DFT results

When BCl₃ on amorphous SiO₂ with 2.1 trimethylsiloxy (OSiMe3) and 2.1 OH groups per nm² (non-dissociative adsorption, θ = 0.69 nm⁻²) is calculated with r2SCAN+rVV10 (remark: distant slab atoms move, so it may depend on the cell's size; one small patch, and a learned potential made the glass; the surface is metastable, as it has a lower form; at best metastable, as a reacted form is lower in r2SCAN+rVV10), the Bader net charge on the adsorbed molecule or its fragments is -0.02 e and the vacuum-level change caused by the adsorbate is 0.27 eV.

We ran r2SCAN ΔSCF on r2SCAN+rVV10 geometries on a surface Co atom (bonded to 7 Si, and to O of the adsorbate; 0.5 Å below the adsorbate-free surface's top heavy atom) beside reacted CF3COOH (split into OH (on Co and Si) and C2F3O (on Co and Si)) on bare CoSi2(111), ending in a Si-Co-Si trilayer (coverage 0.91 per nm²) (remark: its lab check passed, but had no case like this; its calibration, in a metal, may not carry over; other products may be lower) and found that its Co 2p3/2 BE (vs. E_F, one-point calibration to experiment) is 778.22 eV.

We ran RPBE on an isolated Mo adatom on Co(0001) under 1.5% biaxial tensile strain (remark: not checked against measurements; functionals disagree on its spin) and found that its E_a for hopping along the fast-diffusion direction is 0.317 eV.

When an In atom (bonded to 5 O; 3.70 Å from the defect) at interstitial H (charge -1; as a hydroxyl; nearest metals Zn at 2.6 Å, In at 2.7 Å, In at 2.8 Å, Zn at 2.9 Å and In at 3.1 Å) in indium zinc oxide (amorphous, 2 In per 1 Zn) is calculated with r²SCAN (remark: such values missed their lab check, which had only other elements; a learned potential made the glass; it may ionize in a larger cell; metals trap two of the electrons, and in HSE06 such forms are almost never as stable as charge +1), the ¹¹⁵In nuclear quadrupole coupling constant (C_Q) is 233 MHz and the asymmetry parameter of the nuclear quadrupole interaction is 0.64.